Density, by material and method

cuprostibite (Cu2Sb): calculated: DFT (PBE) 8.27 g/cm³; DFT (PBEsol) 8.718 g/cm³; DFT-LDA 9.02 g/cm³ | measured: 8.42 g/cm³ (cuprostibite, calculated from cell, natural mineral, X-ray); 8.339 g/cm³
olivine FePO4: calculated: r2SCAN+U 3.64 g/cm³; r2SCAN+rVV10 3.72 g/cm³ | measured: 3.672 g/cm³ (heterosite, calculated from X-ray cell); 3.69 g/cm³ (η, crystal structure)
CaMg2As2 (P-3m1): calculated: HSE06 hybrid DFT 3.39 g/cm³; HSE06+D3 3.59 g/cm³; DFT (PBE) 3.34 g/cm³ | measured: 3.4 g/cm³ (Al2CaSi2 type, X-ray density)
Pb5As3O9Cl (P63/m): calculated: r2SCAN+rVV10 7.44 g/cm³; r2SCAN meta-GGA 7.24 g/cm³ | measured: 7.265 g/cm³ (finnemanite, measured specific gravity)
CoIn2 (Fddd): calculated: DFT (PBE) 8.55 g/cm³; DFT (PBEsol) 9.04 g/cm³; r2SCAN meta-GGA 8.64 g/cm³ | measured: 8.68 g/cm³ (CuMg2 type)
Os2B3 (P63/mmc): calculated: r2SCAN+rVV10 14.42 g/cm³; DFT (PBE) 14.18 g/cm³; r2SCAN meta-GGA 14.35 g/cm³ | measured: 14.48 g/cm³ (hexagonal, theoretical density)
alpha-Na2Si2O5: calculated: r2SCAN+rVV10 2.54 g/cm³; HSE06 hybrid DFT 2.48 g/cm³; r2SCAN meta-GGA 2.51 g/cm³ | measured: 2.48 g/cm³ (α, high-temperature orthorhombic)
YAlO3 (Pnma): calculated: PBE0 5.37 g/cm³; DFT-LDA 5.53 g/cm³; DFT (PBEsol) 5.37 g/cm³ | measured: 5.35 g/cm³ (orthorhombic, single crystal, undoped); 5.37 g/cm³ (perovskite, single crystal); 5.36 g/cm³ (GdFeO3 type)
AlB2-type TaB2 (P6/mmm): calculated: DFT (PBE) 12.15 g/cm³; DFT (PBEsol) 12.42 g/cm³; DFT-LDA 12.67 g/cm³ | measured: 12.54 g/cm³ (hexagonal, theoretical density)
ZnFe2O4 (Fd-3m): calculated: DFT (PBEsol) 6.1 g/cm³ | measured: 5.33 g/cm³ (293 K); 5.21 g/cm³ (franklinite); 5.34 g/cm³
CsMgCl3 (P63/mmc): calculated: r2SCAN+rVV10 3.19 g/cm³; DFT (PBEsol) 3.176 g/cm³ | measured: 3.09 g/cm³ (hexagonal, CsNiCl3 type, single crystal, X-ray density); 3.07 g/cm³ (hexagonal, CsNiCl3 type, single crystal, directly measured density)
Cs3BiCl6 (C2/c): calculated: r2SCAN+rVV10 3.88 g/cm³ | measured: 3.64 g/cm³ (298 K)
InOF (Fddd): calculated: DFT (PBEsol) 6.25 g/cm³; HSE06 hybrid DFT 6.58 g/cm³; r2SCAN meta-GGA 6.57 g/cm³ | measured: 6.6 g/cm³
kiddcreekite (Cu6SnWS8): calculated: r2SCAN meta-GGA 4.95 g/cm³ | measured: 4.88 g/cm³ (kiddcreekite, cubic, X-ray density); 4.934 g/cm³ (kiddcreekite, cubic, X-ray density)
Mg3Cr2Si3O12 garnet: calculated: r2SCAN meta-GGA 3.85 g/cm³; r2SCAN+U 3.85 g/cm³ | measured: 3.852 g/cm³ (knorringite, 298 K)
perovskite KMgF3 (Pm-3m): calculated: r2SCAN meta-GGA 3.17 g/cm³; DFT-LDA 3.35 g/cm³; HSE06 hybrid DFT 3.11 g/cm³ | measured: 3.2 g/cm³; 3.188 g/cm³ (cubic perovskite, 293 K, X-ray density)